Simulation summary

- K$_3$GdI$_6$ (C2): r2SCAN+rVV10 D$_{calc}$ 3.71 g cm⁻³, energy relative to competing phases 40 meV atom⁻¹, atomisation energy per atom 3.21 eV per atom
- Ca$_{32}$MnTi$_7$N$_{32}$ (P1): r2SCANh D$_{calc}$ 3.15 g cm⁻³, energy relative to competing phases 9 meV atom⁻¹
- KBiMgCl$_6$ (P-31c): r2SCAN+rVV10 D$_{calc}$ 3.08 g cm⁻³, energy relative to competing phases 19 meV atom⁻¹, atomisation energy per atom 3.27 eV per atom
- Mn4N3 (P4/mmm): r²SCAN D$_{calc}$ 6.13 g cm⁻³, energy relative to competing phases 17 meV atom⁻¹, atomisation energy per atom 4.47 eV per atom, density of states at the Fermi energy 0.32 per eV per atom
- BaRh3As2 (C2/m): r²SCAN D$_{calc}$ 8.29 g cm⁻³, energy relative to competing phases 35 meV atom⁻¹, atomisation energy per atom 4.75 eV per atom, density of states at the Fermi energy 0.57 per eV per atom
- La$_2$YO$_3$ (P-3m1): r2SCAN+rVV10 D$_{calc}$ 7.27 g cm⁻³, energy relative to competing phases 41 meV atom⁻¹, atomisation energy per atom 6.72 eV per atom, density of states at the Fermi energy 0.47 per eV per atom
- ZnTa2O6 (Pbcn): r²SCAN D$_{calc}$ 8.49 g cm⁻³, energy relative to competing phases -17 meV atom⁻¹, atomisation energy per atom 6.62 eV per atom
- Bi$_2$OSe$_2$ (P4/nmm): r2SCAN+rVV10 D$_{calc}$ 8.24 g cm⁻³, energy relative to competing phases 32 meV atom⁻¹, atomisation energy per atom 3.41 eV per atom